DFT results

- CsCl-type LiPd (Pm-3m): PET-OMat-S (machine-learned potential) formation energy per atom -0.43 eV/atom
- (111)-oriented vacancy-ordered double perovskite cesium tellurium iodide surface, t_film = 6.7 Å: PET-OMat-S (machine-learned potential) surface energy per unit area 0.02 J m-2
- Pa4S7O (No. 215): DFT-PBEsol volume per atom 20.8 Å³/atom
- lithium hydride (No. 225), neutral Li-site vacancy (V_Li), supercell of 54 atoms: DFT (LDA) calculated largest gap near E_F 2.723 eV, calculated HOMO-LUMO energy gap ΔE_HL 0.000 eV
- ordered Zn0.375Hg0.125Cd0.5Te (No. 5): PBEsol+D3(BJ) average electron effective mass 0.06 m0
- Al2Cu intermetallic (No. 71), (001)-oriented surface, t_film = 12.4 Å: DFT-PBE electron work function 3.99 eV
- ordered ZnGe0.5Si0.5N2 (No. 7): r²SCAN+D3(BJ) (remark: doubtful: it includes the strain energy of another functional's geometry) formation energy per atom -0.68 eV/atom
- ordered Al0.25In0.75Se, Zn atom occupying an In lattice site (Zn_In) (site 2 of 3) in a sheet, sublattice concentration 1/9: DFT-PBEsol electron work function 5.37 eV